{"compound": "missing O atom near the Si(001) interface with nitrided SiO₂", "system": "within a-SiO₂, 2.7 Å beyond interface 1, first shell of 2 Si", "method": "hybrid DFT (HSE06)", "remark": "one site in one model; this method missed its lab check", "effective correlation energy U (charge +1) [eV]": -0.38}
{"compound": "interstitial H near SiO₂ on the (0001)/(000-1) faces of 4H-SiC, model 3", "system": "2.3 Å into the 4H-SiC from interface 2, the C face, (000-1), of 4H-SiC against SiO2, bonded to 1 C at charge +1, bonded to 3 Si at charge -1", "method": "DFT (r2SCAN)", "remark": "one site in one model; its depth differs with its charge; the same calculation in HSE06 missed its lab check", "effective correlation energy U (charge 0) [eV]": -1.10}
{"compound": "HfO₂/GaN(0001) interface with a nearby oxygen vacancy", "system": "a-HfO₂/GaN(0001̄) N-face, interface 2, 1.5 Å into the a-HfO₂, site bonded to 3 Hf", "method": "HISS", "remark": "one site in one model; the defect moves or rebonds away from this site; the same calculation in HSE06 missed its lab check", "effective correlation energy U (charge 0) [eV]": 1.48, "effective correlation energy U (charge -1) [eV]": 0.36}
{"compound": "interstitial H near the interface of amorphous Al2O3 on β-Ga2O3(-201)", "system": "0.2 Å into the β-Ga2O3 from interface 1, bonded to 1 O at charge +1, bonded to 3 Al at charge -1", "method": "DFT (r2SCAN)", "remark": "one site in one model; its depth differs with its charge; the same calculation in HSE06 missed its lab check", "effective correlation energy U (charge 0) [eV]": -3.12}
{"compound": "S vacancy near the a-SiO₂/monolayer-MoS₂ interface", "system": "distance 1.5 Å from interface 1 into the MoS₂ monolayer, site bonded to 3 Mo atoms", "method": "TASK", "remark": "one site in one model; a nearby site is lower; a lower state of another sort isn't counted; includes a wider rearrangement of the stack; not converged with the cell's size; a broken-symmetry spin state; the same calculation in HSE06 missed its lab check", "effective correlation energy U (charge -1) [eV]": 0.70}
{"compound": "V_Ga near the interface of SiO₂ on the polar faces of GaN", "system": "depth 3.9 Å in GaN, interface 2 = N-polar (0001̄) GaN meeting SiO₂, 4 N nearest neighbours", "method": "HISS", "remark": "one site in one model; the defect moves or rebonds away from this site; not converged with the cell's size; an unsure charge correction; the same calculation in HSE06 missed its lab check", "effective correlation energy U (charge +3) [eV]": 0.94, "effective correlation energy U (charge +2) [eV]": 0.63}
{"compound": "vacant Ga site near the interface of pseudomorphic In₀.₅Ga₀.₅As on InP(001)", "system": "in In₀.₅Ga₀.₅As, 8.1 Å from interface 1, bonded to 4 As atoms", "method": "HISS", "remark": "one site in one model; a broken-symmetry spin state; the same calculation in HSE06 missed its lab check", "effective correlation energy U (charge -2) [eV]": 0.27}
{"compound": "near-interfacial silicon vacancy in a SiO₂/Si₀.₇₅Ge₀.₂₅ heterostructure ((110) orientation, Si₀.₇₅Ge₀.₂₅ strained in plane to match silicon)", "system": "Si₀.₇₅Ge₀.₂₅ side of interface 2, d = 6.5 Å, NN = 2 Ge + 2 Si", "method": "DFT (r2SCAN)", "remark": "one site in one model; a nearby site is lower; a lower state of another sort isn't counted; the defect moves or rebonds away from this site; the same calculation in HSE06 missed its lab check", "effective correlation energy U (charge -2) [eV]": 0.18, "effective correlation energy U (charge -3) [eV]": 0.27}
{"compound": "O vacancy near the interface of orthorhombic HfO₂(100) on amorphous SiO₂", "system": "depth 1.8 Å in o-HfO₂ (from interface 1), 3-fold Hf-coordinated site", "method": "DFT (r2SCAN)", "remark": "one site in one model; the same calculation in HSE06 missed its lab check", "effective correlation energy U (charge 0) [eV]": 1.04, "effective correlation energy U (charge -1) [eV]": -0.27}
{"compound": "near-interface Ga_Hf in an a-HfO₂/a-InGaZnO₄ stack", "system": "within a-HfO₂, 0.6 Å beyond interface 2, first shell of 8 O", "method": "hybrid DFT (HSE06)", "remark": "one site in one model; involves a charge at which the stack's own anions bond to each other; this method missed its lab check", "effective correlation energy U (charge 0) [eV]": -0.26}
{"compound": "vacant Ga site near the interface of pseudomorphic Al₀.₂₅Ga₀.₇₅N on GaN(0001)", "system": "d = 1.0 Å from interface 1 into GaN, (0001) Ga-face of GaN abutting Al₀.₂₅Ga₀.₇₅N, NN: 4 N", "method": "DFT (r2SCAN)", "remark": "one site in one model; the defect moves or rebonds away from this site; a broken-symmetry spin state; the same calculation in HSE06 missed its lab check", "effective correlation energy U (charge +2) [eV]": -0.48, "effective correlation energy U (charge +1) [eV]": 0.18}
{"compound": "a Ga vacancy near the interface of pseudomorphic Al0.5Ga0.5N on GaN(0001)", "system": "1.6 Å into the GaN from interface 2, the N face, (000-1), of GaN against Al0.5Ga0.5N, at a site bonded to 4 N", "method": "hybrid DFT (HSE06)", "remark": "one site in one model; a broken-symmetry spin state; this method missed its lab check", "effective correlation energy U (charge 0) [eV]": 0.65}
{"compound": "vacant Si site near the boundary between HfSiO₄ and a Si(001) substrate", "system": "3.1 Å inside the Si from Si/HfSiO₄ interface 1 (top (001) face of Si), site with 4 bonds to Si", "method": "DFT (r2SCAN)", "remark": "one site in one model; a nearby site is lower; a lower state of another sort isn't counted; includes a wider rearrangement of the stack; the defect moves or rebonds away from this site; the same calculation in HSE06 missed its lab check", "effective correlation energy U (charge -1) [eV]": 0.51}
{"compound": "oxygen vacancy near the a-SiO₂/β-Ga₂O₃(010) interface", "system": "0.8 Å into the β-Ga2O3 from interface 1, at a site bonded to 2 Ga + 1 Si", "method": "HISS", "remark": "one site in one model; includes a wider rearrangement of the stack; the same calculation in HSE06 missed its lab check", "effective correlation energy U (charge +1) [eV]": -0.50}
{"compound": "oxygen vacancy near the Al₂O₃/Si(001) interface", "system": "lower Si(001)/Al₂O₃ interface (no. 2), 0.5 Å into the amorphous Al₂O₃, site bonded to 1 Al + 1 Si", "method": "HISS", "remark": "one site in one model; includes a wider rearrangement of the stack; not converged with the cell's size; a lower structure may be missing; the same calculation in HSE06 missed its lab check", "effective correlation energy U (charge +1) [eV]": -1.41}
{"compound": "Hf on the Si site near the interface of HfO₂ on Si(001)", "system": "1.3 Å into the Si from interface 2, the lower (001) face of Si against HfO2, at a site bonded to 4 Si", "method": "DFT (r2SCAN)", "remark": "one site in one model; includes a wider rearrangement of the stack", "effective correlation energy U (charge -1) [eV]": -0.02}
{"compound": "B substituting for Si near the interface of SiO₂ on Si₃N₄", "system": "0.8 Å deep in the a-SiO₂ layer measured from interface 2, bonded to 1 N and 3 O", "method": "TASK", "remark": "one site in one model; the same calculation in HSE06 missed its lab check", "effective correlation energy U (charge 0) [eV]": 1.22}
{"compound": "O vacancy near the interface of orthorhombic HfO₂(100) on amorphous Al₂O₃", "system": "within a-Al₂O₃, 5.1 Å beyond interface 2, first shell of 3 Al", "method": "TASK", "remark": "one site in one model; a lower structure may be missing; the same calculation in HSE06 missed its lab check", "effective correlation energy U (charge +1) [eV]": 0.18}
{"compound": "interstitial H near the interface of pseudomorphic Al0.25Ga0.75As on GaAs(001)", "system": "2.8 Å into the Al0.25Ga0.75As from interface 1, bonded to 1 As + 1 Ga at charge +1, bonded to 1 Al at charge -1", "method": "DFT (r2SCAN)", "remark": "one site in one model; its depth differs with its charge; the same calculation in HSE06 missed its lab check", "effective correlation energy U (charge 0) [eV]": -0.95}
{"compound": "oxygen vacancy near the GeO₂/Ge(111) interface", "system": "within a-GeO₂, 3.6 Å beyond interface 1, first shell of 2 Ge", "method": "HISS", "remark": "one site in one model; the same calculation in HSE06 missed its lab check", "effective correlation energy U (charge -1) [eV]": -0.41}
{"compound": "single In vacancy near where Al₂O₃ meets the As-terminated (001) face of In₀.₅Ga₀.₅As", "system": "2.3 Å deep in In₀.₅Ga₀.₅As at the lower interface 2, As-terminated In₀.₅Ga₀.₅As(001)/Al₂O₃, 4 As neighbours", "method": "DFT (r2SCAN)", "remark": "one site in one model; the defect moves or rebonds away from this site; the same calculation in HSE06 missed its lab check", "effective correlation energy U (charge 0) [eV]": 0.07}
{"compound": "an O vacancy near the interface of Al2SiO5 on GaN(0001)", "system": "4.0 Å into the amorphous Al2SiO5 from interface 1, the Ga face, (0001), of GaN against Al2SiO5, at a site bonded to 2 Al + 1 Si", "method": "TASK", "remark": "one site in one model; a nearby site is lower; a lower state of another sort isn't counted; includes a wider rearrangement of the stack; a lower structure may be missing; the same calculation in HSE06 missed its lab check", "effective correlation energy U (charge +1) [eV]": -0.85}
{"compound": "O vacancy near the a-Al₂O₃/monolayer-MoS₂ interface", "system": "within a-Al₂O₃, 3.8 Å beyond interface 2, first shell of 3 Al", "method": "r2SCAN+rVV10", "remark": "one site in one model; a nearby site is lower; a lower state of another sort isn't counted; not converged with the cell's size; a lower structure may be missing; the same calculation in HSE06 missed its lab check", "effective correlation energy U (charge +1) [eV]": 0.54}
{"compound": "N on Si's site near the interface of pseudomorphic Si0.75Ge0.25 on Si(001)", "system": "0.3 Å into the Si from interface 1, at a site bonded to 4 Si", "method": "DFT (r2SCAN)", "remark": "one site in one model; the same calculation in HSE06 missed its lab check", "effective correlation energy U (charge 0) [eV]": 0.54}
{"compound": "interstitial N near the interface of amorphous Al2O3 on amorphous InGaZnO4", "system": "1.1 Å into the amorphous InGaZnO4 from interface 1, bonded to 1 Ga + 2 O at charge +3, bonded to 1 Al + 1 Ga + 1 O + 1 Zn at charge -1", "method": "HISS", "remark": "one site in one model; the same calculation in HSE06 missed its lab check", "effective correlation energy U (charge +1) [eV]": 0.41, "effective correlation energy U (charge 0) [eV]": 0.35}
{"compound": "O_i near the a-Al₂O₃/a-SiO₂ interface", "system": "0.5 Å from interface 2 on the a-Al₂O₃ side, q = +1: 1 O + 1 Si neighbours, q = -2: 1 Al + 1 Si neighbours", "method": "TASK", "remark": "one site in one model; the defect moves or rebonds away from this site; the same calculation in HSE06 missed its lab check", "effective correlation energy U (charge -1) [eV]": 0.44}
{"compound": "As vacancy near the interface of pseudomorphic In₀.₅Ga₀.₅P on GaAs(001)", "system": "in GaAs, 4.9 Å from interface 1, bonded to 4 Ga atoms", "method": "hybrid DFT (HSE06)", "remark": "one site in one model; this method missed its lab check", "effective correlation energy U (charge +2) [eV]": -0.33, "effective correlation energy U (charge +1) [eV]": 1.00, "effective correlation energy U (charge 0) [eV]": -0.10}
{"compound": "O_i near the a-Al₂O₃/a-In₃GaZn₂O₈ interface", "system": "depth 0.3 Å in amorphous Al₂O₃ measured from interface 1, bonds to 3 Al in the 0 charge state and to 3 Al and 1 In in the -2 state", "method": "HISS", "remark": "one site in one model; the defect moves or rebonds away from this site; its depth differs with its charge; the same calculation in HSE06 missed its lab check", "effective correlation energy U (charge -1) [eV]": -0.90}
{"compound": "N_O near the interface of the SiO₂-capped polar faces of Al₀.₂₅Ga₀.₇₅N", "system": "a-SiO₂/Al₀.₂₅Ga₀.₇₅N(0001̄) N-face, interface 2, 2.5 Å into the a-SiO₂, site bonded to 2 Si", "method": "DFT (r2SCAN)", "remark": "one site in one model; the same calculation in HSE06 missed its lab check", "effective correlation energy U (charge 0) [eV]": 1.22}
{"compound": "oxygen vacancy near the interface between amorphous Al₂O₃ and ZnO(112̄0)", "system": "0.8 Å deep in the a-Al₂O₃ layer measured from interface 2, bonded to 2 Al and 1 Zn", "method": "hybrid DFT (HSE06)", "remark": "one site in one model; includes a wider rearrangement of the stack; not converged with the cell's size; a lower structure may be missing; this method missed its lab check", "effective correlation energy U (charge +1) [eV]": -1.42}
{"compound": "interstitial C near the interface of amorphous HfO2 on amorphous InGaZn4O7", "system": "4.5 Å into the amorphous InGaZn4O7 from interface 2, bonded to 3 O at charge +4, bonded to 1 Ga + 2 O at charge +2", "method": "DFT (r2SCAN)", "remark": "one site in one model; includes a wider rearrangement of the stack; the defect moves or rebonds away from this site; not converged with the cell's size; the same calculation in HSE06 missed its lab check", "effective correlation energy U (charge +3) [eV]": -0.85}
{"compound": "interstitial H near the interface of SiO2 on Si0.5Ge0.5(001) strained to Si", "system": "4.0 Å into the Si0.5Ge0.5 from interface 2, bonded to 2 Si at charge +1, bonded to 1 Si at charge -1", "method": "HISS", "remark": "one site in one model; its depth differs with its charge; the same calculation in HSE06 missed its lab check", "effective correlation energy U (charge 0) [eV]": -0.40}